DFT results

Within TM, Fe5Ga2Si (#139) is found to have a density of electronic states g(E) within roughly 0.2 eV on either side of the Fermi level of 0.582 states/eV per atom, a degree of spin polarisation around E_F of 68.04 % and a largest local spin magnetic moment μ_spin of 2.093 μ_B.
Within TM, IrPt3Cu2Al3 (Pmm2) is found to have a density of electronic states g(E) within roughly 0.2 eV on either side of the Fermi level of 0.446 states/eV per atom.
HfTaSi (#189) was studied in r2SCAN+rVV10, where its density of electronic states g(E) within roughly 0.2 eV on either side of the Fermi level equals 0.849 states/eV per atom.
Within HSE06, InMoIr2 (#123) (in the MgMoIr2 lattice) is found to have a density of electronic states g(E) within roughly 0.2 eV on either side of the Fermi level of 0.337 states/eV per atom and a mean carrier speed at the Fermi energy of 8.184 10⁵ m/s.
Sc4FeZn3 (#123) was studied in MS1, where its density of electronic states g(E) within roughly 0.2 eV on either side of the Fermi level equals 0.650 states/eV per atom.
Ni2AuSn (#40) (at p = 4 GPa) was studied in r2SCAN, where its density of electronic states g(E) within roughly 0.2 eV on either side of the Fermi level equals 0.612 states/eV per atom.
MgAu5Hg2 (I4/mmm) was studied in HSE06, where its density of electronic states g(E) within roughly 0.2 eV on either side of the Fermi level equals 0.255 states/eV per atom.
Within PBEsol, RuCo3Ni2 (Amm2) is found to have a density of electronic states g(E) within roughly 0.2 eV on either side of the Fermi level of 1.200 states/eV per atom, a degree of spin polarisation around E_F of -28.51 % and a largest local spin magnetic moment μ_spin of 1.507 μ_B.
Within LAK, TaTiRh2 (#123) is found to have a density of electronic states g(E) within roughly 0.2 eV on either side of the Fermi level of 0.994 states/eV per atom and a mean carrier speed at the Fermi energy of 4.292 10⁵ m/s.
Within r2SCAN, D022-TiNi3 is found to have a density of electronic states g(E) within roughly 0.2 eV on either side of the Fermi level of 0.711 states/eV per atom, a mean carrier speed at the Fermi energy of 2.416 10⁵ m/s and an energy difference ΔE with respect to the P63/mmc phase of 65.04 meV/atom.
Ba4Pt (#221) was studied in HISS, where its density of electronic states g(E) within roughly 0.2 eV on either side of the Fermi level equals 0.747 states/eV per atom.
Within HSE12, Eu2Pd2Ag (C2/c) is found to have a density of electronic states g(E) within roughly 0.2 eV on either side of the Fermi level of 0.262 states/eV per atom, a degree of spin polarisation around E_F of 21.73 % and a largest local spin magnetic moment μ_spin of 6.994 μ_B.